DFT results

## orthorhombic Ca3SbTe in Cmce
r2SCAN+rVV10 results
distance to the next valence band: 0.55 eV

## cubic sodium gold hafnium telluride (NaAu3HfTe4) in P-43m
r2SCAN+rVV10 results
distance to the next valence band: 0.00 eV